C vacancy near the interface of SiO2 on 4H-SiC(11-20), 0.8 Å into the 4H-SiC from interface 2, at a site bonded to 1 O + 3 Si by HISS (remark: one site in one model; a metastable level in HSE06; the defect moves or rebonds away from this site; includes a wider rearrangement of the stack; the same calculation in HSE06 missed its lab check) → (+1/0) charge transition level above the VBM of 4H-SiC 2.45 eV